{"compound": "Sn2Sb2O4ICl", "space_group": "Amm2", "method": "HSE", "E_f [eV/atom]": -1.09}